Computed values

## cobalt hafnium silicide (Co₂HfSi₂) (I4/mmm), (100)-oriented surface, thickness t = 5.5 Å
PBE results
workfunction: 4.29 eV

## monoclinic niobium ditelluride, (010)-oriented surface, thickness t = 3.6 Å
r2SCAN results
workfunction: 5.08 eV

## WP (tungsten phosphide) (I4₁md), (110)-oriented surface, thickness t = 5.7 Å
PBE results
workfunction: 4.46 eV

## Ta4InTe4Se4 (F-43m), (001) surface, 11.2 Å film
r2SCAN results
workfunction: 4.72 eV